Calculated properties

Q: What does HSE06 at r²SCAN's lattice give for B on Si's site next to Sb on Si's site in diamond cubic Si (space group Fd-3m) (charge 0, C3v symmetry, local vibrational mode: the highest of 2, 2-fold degenerate)?
A: The harmonic wavenumber for a supercell of 64 lattice sites with single-k-point sampling is 655 1/cm.

Q: What does r²SCAN give for the C_Si–C_Si complex in alpha-quartz O2Si (charge +1, C1 symmetry, local vibrational mode: the 2nd highest of 5) (remark: its lab check passed, but had no case like this)?
A: The harmonic frequency ω is 1555 1/cm, the ω_harm (both defect ¹²C → ¹³C) is 1515 1/cm and the ¹⁸O-labelled mode wavenumber in the harmonic approximation (label replacing one ¹⁶O at 1.27 Å from the C of the defect) is 1539 1/cm.